First-principles data

We ran r2SCAN+D3(BJ) on Cd2 O6 Si1 Ti1 in Fm3̄m, no. 225 and found that its formation energy from the elements is -2.31 eV per atom.